Calculated properties

Fe₂Co₃Ga in C2/m
functional: GGA-PBEsol
remark: doubtful: the cell and its end members may not have kept one structure
mixing enthalpy with respect to C2/m Co₅Ga and C2/m Fe₅Ga: -14.19 meV atom⁻¹

Fe₄CoGa in Cm
functional: MACE-MPA-0 (machine-learned potential)
remark: doubtful: the cell and its end members may not have kept one structure
mixing enthalpy with respect to C2/m Co₅Ga and C2/m Fe₅Ga: -13.49 meV atom⁻¹